Formula	Space group	Theory	Result	experimental value
ScHfZr14	Amm2	r2SCAN meta-GGA	quadrupole coupling size (Hf) 453 MHz; highest NQR line (Hf) 97.0 MHz	-
ZnV3(P2O7)2	P21/c, #14	r2SCAN+U	volume 11 Å³ per atom	-
RbK3(SeO3)2	P-3	r2SCAN meta-GGA	volume 20 Å³ per atom	-
Ba3CaRu2O9	P-3m1, #164	r2SCAN meta-GGA	electrons per atom (filled shells, Ba 5p) 5.9; band centre from the valence band top (filled shells, Ba 5p) -11.17 eV; electrons per atom (filled shells, Ru 4d) 5.6; band centre from the valence band top (filled shells, Ru 4d) -4.21 eV; electrons per atom (filled shells, O 2p) 5.1; band centre from the valence band top (filled shells, O 2p) -2.66 eV	-
YSi2 (yttrium disilicide)	C2/m, #12	r2SCAN meta-GGA	bulk modulus 94 GPa	-
SrHfRh2	P4/mmm	r2SCAN meta-GGA	states at the Fermi level per eV per atom of its element (Sr 4d) 0.28; states at the Fermi level per eV per atom of its element (Hf 5d) 0.32; states at the Fermi level per eV per atom of its element (Rh 4d) 0.23	-
Sr2NiSbN	P4/mmm	r2SCAN meta-GGA	theoretical band gap with spin-orbit coupling 0.00 eV	-
MgAg4Au2	P1, #1	r2SCAN meta-GGA	states at Fermi level with spin-orbit coupling 0.27 per eV per atom	-
C18H10FeN6Ni	Pnnm	r2SCAN+rVV10	field gradient Vzz (Fe) -2.32 ×10²¹ V/m²; field gradient's asymmetry (Fe) 0.88; field gradient Vzz (Ni) -6.63 ×10²¹ V/m²; field gradient's asymmetry (Ni) 0.05; quadrupole coupling size (Ni) 26.0 MHz; highest NQR line (Ni) 13.0 MHz	-
CaNi2Fe(PO4)3	Imma, #74	r2SCAN+U	net moment 0.0 μB per atom	-
Sr2Pd2GaAl	Ibam	r2SCAN meta-GGA	colour CIELAB (L*) 85; colour CIELAB (a*) -2; colour CIELAB (b*) 11; colour CIELAB (C*) 11	-
Cs2CaSnBr6	Fm-3m	r2SCAN+rVV10	highest NQR line (Br) 51.8 MHz	-
rhombohedral C60 polymer (carbon)	R-3m, #166	r2SCAN+rVV10 shifted to the HSE06 gap	theoretical onset above band gap 0.27 eV; onset of direct absorption at 10 per μm 1.72 eV; direct absorption at 589 nm 5.1 per μm; efficiency of an ideal solar cell 0.5 μm thick by direct absorption 23.9 %	-
Bi2IrS4Br	C2/m, #12	r2SCAN with spin–orbit coupling	valence spin splitting 0.00 meV; valence spin splitting coefficient α 0.00 eV Å; conduction spin splitting 0.00 meV; conduction spin splitting coefficient α 0.00 eV Å	-
Pd5Pt6Al	Cmmm, #65	r2SCAN meta-GGA	log moment slope with log volume 18.6; hydrostatic bulk modulus 224 GPa	-
FeAl (iron monoaluminide)	P4/mmm, #123	r2SCAN meta-GGA	energy of formation -0.2 eV per atom	FeAl (B2, Pm-3m): formation enthalpy = -12.2 kcal/mol